Simulation summary

Formula & Symmetry & Case & Theory & Density of states within about 0.2 eV of the Fermi level [states/eV per atom] \\
\hline
V3Ni2 & I4/mmm & (001) surface, 9.5 Å film & vdW-DF & 1.337 \\